First-principles data

With PBE, we obtain for Co3Ti3Ge2Si (#189) (+0.5% (0001) biaxial strain) a lattice constant a of 6.195 Å, a lattice constant c of 3.669 Å, a density of 6.722 g/cm³, a mean distance to the nearest neighbour of 2.452 Å, a shortest distance from Ti to its first shell of neighbours of 2.608 Å and a longest distance from Ti to its first shell of neighbours of 3.210 Å.